DFT results

trirutile CoSb₂O₆, (210) face; r2SCAN (remark: may be polar); specific surface energy: 1.5 J m-2
β-NaFeO2-type LiGaS₂; r2SCAN with independent particles and HSE06's gap, where absorption reaches 1 per μm; photon energy at which the absorption coefficient reaches 1 μm⁻¹: 4.31 eV